Calculated properties

orthorhombic RhPdAs (space group Pnma) (compare: mixture) was studied in PBEsol against the same mixture, where its energy above the competing phase assemblage at the GGA-PBEsol level equals -43 meV/atom.
Within PBEsol against the same mixture, orthorhombic RbLuHfO$_{4}$ (space group Pmc2$_{1}$) (compare: mixture) is found to have an energy above the competing phase assemblage at the GGA-PBEsol level of 30 meV/atom.